Calculated properties

compound, space group, theory, average DOS within approximately ±0.4 eV of the Fermi level [states/eV per atom]
Nb5TaZr2N5, Pmm2, DFT-r2SCAN, 0.550